Simulation summary

When WC-type niobium nitride ([0001] axis strained uniaxially by -1%) is calculated with DFT-LDA, the lowest q = 0 optical phonon frequency ν<sub>opt</sub> (minus sign if imaginary) is 542.9 cm⁻¹.
When lithium hydroxide [P4/nmm] ((001) biaxial strain, ε<sub>∥</sub> = +2%, ε<sub>⊥</sub> = 0) is calculated with PBE+D3(BJ), the lowest q = 0 optical phonon frequency ν<sub>opt</sub> (minus sign if imaginary) is 286.6 cm⁻¹, the mean electronic dielectric constant ε<sub>∞</sub> is 2.343, the zero-frequency electronic refractive index (directional average) is 1.531 and the birefringence Δn (n<sub>e</sub> − n<sub>o</sub>) is -0.041. When unstrained LiOH (P4/nmm) is measured, the refractive index is 1.464.
When ordered Cd<sub>0.25</sub>Zn<sub>0.75</sub>O [P-4m2] is calculated with MACE-MPA-0 (machine-learned potential), the lowest q = 0 optical phonon frequency ν<sub>opt</sub> (minus sign if imaginary) is 66.23 cm⁻¹.
When RuPtGeSi [P21] is calculated with PET-OMat-S (machine-learned potential), the lowest q = 0 optical phonon frequency ν<sub>opt</sub> (minus sign if imaginary) is 64.62 cm⁻¹.
When SnTiSi<sub>2</sub>O<sub>8</sub> [I-4m2] is calculated with SevenNet-l3i5 (machine-learned potential), the lowest q = 0 optical phonon frequency ν<sub>opt</sub> (minus sign if imaginary) is 149.0 cm⁻¹.
When ordered Si<sub>0.5</sub>Ge<sub>0.5</sub> [P1] (at 5 GPa) is calculated with GFN1-xTB (tight binding), the lowest q = 0 optical phonon frequency ν<sub>opt</sub> (minus sign if imaginary) is 72.56 cm⁻¹.
When HfNiZn<sub>5</sub> [P4/mmm] is calculated with MACE-MPA-0 (machine-learned potential), the lowest q = 0 optical phonon frequency ν<sub>opt</sub> (minus sign if imaginary) is 77.39 cm⁻¹.
We ran MACE-MPA-0 (machine-learned potential) on antiperovskite Ca<sub>3</sub>PbO ([110] axis strained uniaxially by +2%) and found that its lowest q = 0 optical phonon frequency ν<sub>opt</sub> (minus sign if imaginary) is 78.81 cm⁻¹.
When ordered CdS<sub>0.5</sub>Se<sub>0.5</sub> [R3m] is calculated with DFT (PBEsol), the lowest q = 0 optical phonon frequency ν<sub>opt</sub> (minus sign if imaginary) is 37.36 cm⁻¹.
We ran MACE-MPA-0 (machine-learned potential) on NaSn<sub>3</sub> [Pm-3m] ([001] axis strained uniaxially by -1.2%) and found that its lowest q = 0 optical phonon frequency ν<sub>opt</sub> (minus sign if imaginary) is 43.79 cm⁻¹.
We ran PET-MAD-S 1.6 (machine-learned potential) on a freestanding sheet of SnPtSe<sub>4</sub> (in-plane strain: -2%, biaxial) and found that its lowest q = 0 optical phonon frequency ν<sub>opt</sub> (minus sign if imaginary) is 78.50 cm⁻¹.
When ordered Cd<sub>0.5</sub>Zn<sub>0.5</sub>As<sub>2</sub> [F222] is calculated with DFT (PBE), the lowest q = 0 optical phonon frequency ν<sub>opt</sub> (minus sign if imaginary) is 43.87 cm⁻¹.
When zirconium silicon sulfide [P4/nmm] is calculated with revPBE, the lowest q = 0 optical phonon frequency ν<sub>opt</sub> (minus sign if imaginary) is 128.2 cm⁻¹.
We ran DFT (PBEsol) on a freestanding sheet of niobium diselenide (using the MoSe<sub>2</sub> cell parameters) and found that its lowest q = 0 optical phonon frequency ν<sub>opt</sub> (minus sign if imaginary) is 128.7 cm⁻¹.
We ran MACE-MPA-0 (machine-learned potential) on ordered Sn<sub>0.125</sub>Si<sub>0.875</sub> [P-43m] (biaxially strained by -0.5% in the (001) plane) and found that its lowest q = 0 optical phonon frequency ν<sub>opt</sub> (minus sign if imaginary) is 104.4 cm⁻¹.
We ran DFT (PBEsol) on cuprite cuprous oxide and found that its lowest q = 0 optical phonon frequency ν<sub>opt</sub> (minus sign if imaginary) is 64.55 cm⁻¹.